LDA gives polar orthorhombic Hf0.5Zr0.5O2 (space group 29) with cation-site La at 6.25% and compensating O vacancies on 1.56% of the O sublattice ((001)-oriented film, ε = 0% (biaxial), one Hf15Zr15La2O63 special quasirandom structure, monodomain, x1 along the long cell axis, x3 along P referenced to fluorite) (remark: not checked against measurements) a piezoelectric constant e33 of -1.66 C/m², a piezoelectric constant e31 of -1.17 C/m², a piezoelectric constant e32 of -1.56 C/m², a piezoelectric constant e15 of -0.18 C/m² and a piezoelectric constant e24 of 0.69 C/m².

r²SCAN predicts that polar Pca21 HfO2 containing 6.25 Sr atoms per 100 cation sites and 3.12 compensating vacancies per 100 O sites (dopants successively filling adjacent cation sheets normal to [001]) (zero stress, Hf30Sr2O62 supercell, single domain, axis 1 ∥ long axis, axis 3 ∥ P (fluorite reference)) (remark: not checked against measurements) has a piezoelectric constant e33 of -1.10 C/m², a piezoelectric constant e31 of -1.43 C/m², a piezoelectric constant e32 of -1.95 C/m², a piezoelectric constant e15 of -0.24 C/m² and a piezoelectric constant e24 of 0.50 C/m².

PBEsol gives polar orthorhombic (Pca21) Hf0.5Zr0.5O2 with Ca on 6.25% of the cation sites and compensating vacancies on 3.12% of the O sites ((001) film at +2% biaxial strain, one quasi-random Hf15Zr15Ca2O62 cell, single domain, axis 1 the long one and 3 along the polarization as counted from fluorite) (remark: not checked against measurements) a piezoelectric constant e33 of -1.68 C/m², a piezoelectric constant e31 of -2.23 C/m², a piezoelectric constant e32 of -1.77 C/m², a piezoelectric constant e15 of -0.48 C/m² and a piezoelectric constant e24 of 0.44 C/m².

LDA predicts that hexagonal wurtzite Al0.67Sc0.33N having Zn on 12.5% of its cation sites and compensating vacancies on 4.17% of its N sites (single-domain, fully relaxed Al26Sc16Zn6N46 supercell, one special quasi-random structure) (remark: not checked against measurements) has a piezoelectric constant e33 of 2.74 C/m², a piezoelectric constant e31 of -0.66 C/m², a piezoelectric constant e15 of -0.26 C/m² and a piezoelectric constant e31,f of a clamped film of -2.70 C/m².

r²SCAN predicts that polar orthorhombic (Pca21) ZrO2 with Al on 6.25% of the cation sites and compensating vacancies on 1.56% of the O sites ((111) film at +2% biaxial strain, one quasi-random Zr30Al2O63 cell, single domain, axis 1 the long one and 3 along the polarization as counted from fluorite) (remark: not checked against measurements; functionals disagree widely) has a piezoelectric constant e33 of -1.18 C/m².

r2SCAN+rVV10 gives polar orthorhombic ZrO2 (space group 29) with a cation-site Ce fraction of 12.5% (no applied stress, random alloy modelled by one Zr28Ce4O64 SQS, single-domain, axis convention: 1 the longest axis, 3 parallel to P on the fluorite-referenced branch) (remark: not checked against measurements) a piezoelectric constant e33 of -1.84 C/m², a piezoelectric constant e31 of -1.48 C/m², a piezoelectric constant e32 of -1.81 C/m², a piezoelectric constant e15 of -0.17 C/m² and a piezoelectric constant e24 of 0.73 C/m².

LDA predicts that polar orthorhombic (Pca21) Hf0.75Zr0.25O2 with La on 12.5% of the cation sites and compensating vacancies on 3.12% of the O sites (stress-free, one quasi-random Hf21Zr7La4O62 cell, single domain, axis 1 the long one and 3 along the polarization as counted from fluorite) (remark: not checked against measurements; functionals disagree widely) has a piezoelectric constant e33 of -0.66 C/m².

r²SCAN predicts that wurtzite GaN with Sc on 16.7% of the cation sites, with the dopants filling whole columns along c (stress-free, Ga40Sc8N48 cell, single domain) (remark: not checked against measurements) has a piezoelectric constant e33 of 1.14 C/m², a piezoelectric constant e31 of -0.45 C/m², a piezoelectric constant e15 of -0.27 C/m² and a piezoelectric constant e31,f of a clamped film of -0.84 C/m².

LDA gives polar orthorhombic ZrO2 (space group 29) with cation-site Lu at 18.8% and compensating O vacancies on 4.69% of the O sublattice (no applied stress, random alloy modelled by one Zr26Lu6O61 SQS, single-domain, axis convention: 1 the longest axis, 3 parallel to P on the fluorite-referenced branch) (remark: not checked against measurements; the polar phase is strongly distorted; functionals disagree widely) a piezoelectric constant e33 of -0.16 C/m².

r²SCAN predicts that polar orthorhombic HfO2 (space group 29) with cation-site Ba at 3.12% and compensating O vacancies on 1.56% of the O sublattice ((001)-oriented film, ε = -3% (biaxial), one Hf31BaO63 special quasirandom structure, monodomain, x1 along the long cell axis, x3 along P referenced to fluorite) (remark: not checked against measurements; functionals disagree widely) has a piezoelectric constant e33 of -0.40 C/m².

LDA gives wurtzite AlN co-doped with Ca (16.7% of cation sites) and Hf (16.7% of cation sites) ((0001) film, +1% biaxial strain, one Al32Ca8Hf8N48 SQS, single-domain) (remark: not checked against measurements) a piezoelectric constant e33 of 2.27 C/m², a piezoelectric constant e31 of -0.69 C/m², a piezoelectric constant e15 of -0.27 C/m² and a piezoelectric constant e31,f of a clamped film of -2.10 C/m².

r²SCAN predicts that wurtzite Al0.75Sc0.25N with Si on 12.5% of the cation sites and compensating vacancies on 4.17% of the cation sites (stress-free, one quasi-random Al28Sc12Si6N48 cell, single domain) (remark: not checked against measurements) has a piezoelectric constant e33 of 2.23 C/m², a piezoelectric constant e31 of -0.52 C/m², a piezoelectric constant e15 of -0.21 C/m² and a piezoelectric constant e31,f of a clamped film of -1.52 C/m².

PBEsol gives Cd-substituted wurtzite ZnO (8.33% cation-site substitution) (single-domain, fully relaxed Zn44Cd4O48 supercell, one special quasi-random structure) (remark: not checked against measurements; the gap is narrow, which makes responses unsure) a piezoelectric constant e33 of 1.28 C/m², a piezoelectric constant e31 of -0.65 C/m², a piezoelectric constant e15 of -0.50 C/m² and a piezoelectric constant e31,f of a clamped film of -1.33 C/m².

r²SCAN gives Sc-substituted wurtzite GaN (41.7% cation-site substitution) ((0001) film, +1% biaxial strain, one Ga28Sc20N48 SQS, single-domain) (remark: not checked against measurements) a piezoelectric constant e33 of 2.28 C/m², a piezoelectric constant e31 of -0.50 C/m², a piezoelectric constant e15 of -0.16 C/m² and a piezoelectric constant e31,f of a clamped film of -2.05 C/m².

r2SCAN+rVV10 gives polar orthorhombic Hf0.5Zr0.5O2 (space group 29) with cation-site Gd at 12.5% and compensating O vacancies on 3.12% of the O sublattice ((111)-oriented film, ε = -2% (biaxial), one Hf14Zr14Gd4O62 special quasirandom structure, monodomain, x1 along the long cell axis, x3 along P referenced to fluorite) (remark: not checked against measurements) a piezoelectric constant e33 of -1.19 C/m², a piezoelectric constant e31 of -0.43 C/m², a piezoelectric constant e32 of -1.17 C/m², a piezoelectric constant e15 of 0.13 C/m² and a piezoelectric constant e24 of 0.69 C/m².

HSE06 predicts that hexagonal wurtzite AlN having Mg on 6.25% of its cation sites and compensating vacancies on 2.08% of its N sites (single-domain, fully relaxed Al45Mg3N47 supercell, one special quasi-random structure) (remark: not checked against measurements) has a piezoelectric constant e33 of 1.62 C/m², a piezoelectric constant e31 of -0.57 C/m², a piezoelectric constant e15 of -0.34 C/m² and a piezoelectric constant e31,f of a clamped film of -1.09 C/m².

HSE06 predicts that polar orthorhombic (Pca21) Hf0.5Zr0.5O2 with Y on 6.25% of the cation sites, Sc on 6.25% of the cation sites and compensating vacancies on 3.12% of the O sites (stress-free, one quasi-random Hf14Zr14Y2Sc2O62 cell, single domain, axis 1 the long one and 3 along the polarization as counted from fluorite) (remark: not checked against measurements; the polar phase is strongly distorted; functionals disagree widely) has a piezoelectric constant e33 of 1.82 C/m².

PBEsol gives polar orthorhombic HfO2 (space group 29) with a cation-site Ce fraction of 6.25% ((111)-oriented film, ε = -3% (biaxial), one Hf30Ce2O64 special quasirandom structure, monodomain, x1 along the long cell axis, x3 along P referenced to fluorite) (remark: not checked against measurements) a piezoelectric constant e33 of -2.04 C/m², a piezoelectric constant e31 of -1.10 C/m², a piezoelectric constant e32 of -1.60 C/m², a piezoelectric constant e15 of -0.06 C/m² and a piezoelectric constant e24 of 0.82 C/m².

LDA gives In-substituted wurtzite AlN (33.3% cation-site substitution) ((0001) film, +1% biaxial strain, one Al32In16N48 SQS, single-domain) (remark: not checked against measurements) a piezoelectric constant e33 of 1.53 C/m², a piezoelectric constant e31 of -0.57 C/m², a piezoelectric constant e15 of -0.36 C/m² and a piezoelectric constant e31,f of a clamped film of -1.09 C/m².

LDA gives W-doped polar orthorhombic (Pca2_1) Hf0.5Zr0.5O2 with W on 6.25% of the cation sites and compensating vacancies on 3.12% of the cation sites (no applied stress, random alloy modelled by one Zr15Hf14W2O64 SQS, single-domain, axis convention: 1 the longest axis, 3 parallel to P on the fluorite-referenced branch) (remark: not checked against measurements) a piezoelectric constant e33 of -1.53 C/m², a piezoelectric constant e31 of -1.43 C/m², a piezoelectric constant e32 of -1.34 C/m², a piezoelectric constant e15 of -0.19 C/m² and a piezoelectric constant e24 of 0.64 C/m².

r²SCAN predicts that Y-substituted wurtzite Al0.75Sc0.25N (8.33% cation-site substitution) ((0001) film, -1% biaxial strain, one Al32Sc12Y4N48 SQS, single-domain) (remark: not checked against measurements) has a piezoelectric constant e33 of 2.05 C/m², a piezoelectric constant e31 of -0.74 C/m², a piezoelectric constant e15 of -0.37 C/m² and a piezoelectric constant e31,f of a clamped film of -1.81 C/m².

HSE06 gives wurtzite ZnO co-doped with Na (8.33% of cation sites) and Y (8.33% of cation sites) (single-domain, fully relaxed Zn40Na4Y4O48 supercell, one special quasi-random structure) (remark: not checked against measurements) a piezoelectric constant e33 of 1.44 C/m², a piezoelectric constant e31 of -0.67 C/m², a piezoelectric constant e15 of -0.42 C/m² and a piezoelectric constant e31,f of a clamped film of -1.52 C/m².

r2SCAN+rVV10 predicts that polar orthorhombic (Pca21) ZrO2 with Ce on 12.5% of the cation sites, with the dopants clustered on neighbouring sites (stress-free, Zr28Ce4O64 cell, single domain, axis 1 the long one and 3 along the polarization as counted from fluorite) (remark: not checked against measurements) has a piezoelectric constant e33 of -1.83 C/m², a piezoelectric constant e31 of -1.47 C/m², a piezoelectric constant e32 of -1.87 C/m², a piezoelectric constant e15 of -0.16 C/m² and a piezoelectric constant e24 of 0.72 C/m².

LDA gives polar orthorhombic Hf0.5Zr0.5O2 (space group 29) with cation-site Lu at 6.25% and compensating O vacancies on 1.56% of the O sublattice ((111)-oriented film, ε = +2% (biaxial), one Hf15Zr15Lu2O63 special quasirandom structure, monodomain, x1 along the long cell axis, x3 along P referenced to fluorite) (remark: not checked against measurements) a piezoelectric constant e33 of -1.17 C/m², a piezoelectric constant e31 of -1.33 C/m², a piezoelectric constant e32 of -1.50 C/m², a piezoelectric constant e15 of -0.15 C/m² and a piezoelectric constant e24 of 0.82 C/m².